Simulation summary

## freestanding (011)-oriented ZrO₂ thin film 8 cation layers thick, cut from the ferroelectric orthorhombic Pca2_1 phase, polar axis: c, cell area: 38 Å², adsorbed H₂O: 2 per face, H⁺ moved from positive to negative face: 1
r2SCAN+rVV10 results
remark: not checked against measurements
average bond length in cation layer 1 from the positive polar surface: 2.088 Å
average bond length in cation layer 2 from the positive polar surface: 2.152 Å
average bond length in cation layer 3 from the positive polar surface: 2.148 Å
average bond length in cation layer 4 from the positive polar surface: 2.148 Å
average bond length in cation layer 5 from the positive polar surface: 2.147 Å
average bond length in cation layer 6 from the positive polar surface: 2.150 Å

## unsupported (110) nanosheet comprising 6 cationic layers of t-HfO₂ (P42/nmc), Miller indices referred to a 3.6 × 3.6 × 5.2 Å cell, 1 HCl adsorbed per 26 Å² surface cell on each side
r2SCAN+rVV10 results
remark: not checked against measurements; the film left that phase as it relaxed, and what it became depends on the search
average bond length d_avg in cation layer 1 from the surface (mean of both sides of the slab): 2.096 Å
average bond length d_avg in cation layer 2 from the surface (mean of both sides of the slab): 2.116 Å
average bond length d_avg in cation layer 3 from the surface (mean of both sides of the slab): 2.117 Å

## free-standing wurtzite (P6_3mc) ZnO(11-20) slab with 10 cation layers, 1 substitutional (NH)_O per 29 Å² of each surface
r2SCAN+rVV10 results
remark: not checked against measurements
average bond length d_avg in cation layer 1 from the surface (mean of both sides of the slab): 1.905 Å
average bond length d_avg in cation layer 2 from the surface (mean of both sides of the slab): 1.974 Å
average bond length d_avg in cation layer 3 from the surface (mean of both sides of the slab): 1.970 Å
average bond length d_avg in cation layer 4 from the surface (mean of both sides of the slab): 1.970 Å
average bond length d_avg in cation layer 5 from the surface (mean of both sides of the slab): 1.969 Å

## unsupported (112) thin film of I41/amd anatase TiO₂ with a thickness of 6 metal-atom layers, after adsorption of 4 H₂O per 29 Å² on each of the two surfaces
r2SCAN+rVV10 results
remark: not checked against measurements
average bond length d_avg in cation layer 1 from the surface (mean of both sides of the slab): 1.938 Å
average bond length d_avg in cation layer 2 from the surface (mean of both sides of the slab): 1.944 Å
average bond length d_avg in cation layer 3 from the surface (mean of both sides of the slab): 1.946 Å

## freestanding (001)-oriented Hf₀.₅Zr₀.₅O₂ thin film 6 cation layers thick, cut from the ferroelectric orthorhombic Pca2_1 phase, polar axis c, Hf and Zr in alternate planes, at -3% biaxial strain, with 1 × (OH⁻ added on the positive face and H⁺ added on the negative face) per 25 Å² cell
r2SCAN+rVV10 results
remark: not checked against measurements
average bond length in cation layer 1 from the positive polar surface: 2.073 Å
average bond length in cation layer 2 from the positive polar surface: 2.117 Å
average bond length in cation layer 3 from the positive polar surface: 2.115 Å
average bond length in cation layer 4 from the positive polar surface: 2.115 Å
average bond length in cation layer 5 from the positive polar surface: 2.114 Å
average bond length in cation layer 6 from the positive polar surface: 2.084 Å

## a free-standing (110) film of 10 cation layers cut from rock salt (Fm-3m) MgO, 2×2 cell, with 7 H2O taken up on each face per 50 Å² cell
r2SCAN+rVV10 results
remark: not checked against measurements
average bond length d_avg in cation layer 1 from the surface (mean of both sides of the slab): 2.064 Å
average bond length d_avg in cation layer 2 from the surface (mean of both sides of the slab): 2.066 Å
average bond length d_avg in cation layer 3 from the surface (mean of both sides of the slab): 2.091 Å
average bond length d_avg in cation layer 4 from the surface (mean of both sides of the slab): 2.095 Å
average bond length d_avg in cation layer 5 from the surface (mean of both sides of the slab): 2.093 Å

## unsupported 6-cation-layer slab model of the (11-20) surface of α-Al₂O₃ (corundum, R-3c), indexing cell: 4.8 × 4.8 × 13.0 Å, adsorbates: none
r2SCAN+rVV10 results
remark: not checked against measurements
average bond length d_avg in cation layer 1 from the surface (mean of both sides of the slab): 1.851 Å
average bond length d_avg in cation layer 2 from the surface (mean of both sides of the slab): 1.900 Å
average bond length d_avg in cation layer 3 from the surface (mean of both sides of the slab): 1.899 Å

## free-standing wurtzite (P6_3mc) GaN(0001) slab with 4 cation layers, 2×2 slab, positive and negative faces covered with OH⁻ and H⁺, respectively, at 3 per 35 Å² each
r2SCAN+rVV10 results
remark: not checked against measurements
average bond length in cation layer 1 from the positive polar surface: 2.003 Å
average bond length in cation layer 2 from the positive polar surface: 1.939 Å
average bond length in cation layer 3 from the positive polar surface: 1.950 Å
average bond length in cation layer 4 from the positive polar surface: 1.937 Å

## free-standing wurtzite (P6_3mc) AlN(0001) slab with 6 cation layers, 2×2 slab, positive and negative faces covered with OH⁻ and H⁺, respectively, at 2 per 33 Å² each
r2SCAN+rVV10 results
remark: not checked against measurements
average bond length in cation layer 1 from the positive polar surface: 1.915 Å
average bond length in cation layer 2 from the positive polar surface: 1.870 Å
average bond length in cation layer 3 from the positive polar surface: 1.874 Å
average bond length in cation layer 4 from the positive polar surface: 1.874 Å
average bond length in cation layer 5 from the positive polar surface: 1.873 Å
average bond length in cation layer 6 from the positive polar surface: 1.861 Å

## free-standing fluorite (Fm-3m) CeO₂(100) slab with 6 cation layers, after adsorption of 1 H₂O per 29 Å² on each of the two surfaces
r2SCAN+rVV10 results
remark: not checked against measurements
average bond length d_avg in cation layer 1 from the surface (mean of both sides of the slab): 2.297 Å
average bond length d_avg in cation layer 2 from the surface (mean of both sides of the slab): 2.346 Å
average bond length d_avg in cation layer 3 from the surface (mean of both sides of the slab): 2.349 Å